Computed values

Crystal & System & Functional & Remark & Barrier to translate the whole wall by one step with each O remaining in its original cation tetrahedron [mJ/m²] \\
\hline
180-degree domain wall lying in (100) in ferroelectric Pca21 Hf$_{0.5}$Zr$_{0.5}$O$_{2}$ & with the tetragonal pattern kept and the polar layers shifted by half a cell, cations ordered in planes that alternate along c, at -2% biaxial strain across the polar axis & LDA on r²SCAN+rVV10 geometries & not checked against measurements; no true barrier, as the top lies below an end in this method & -2.0 \\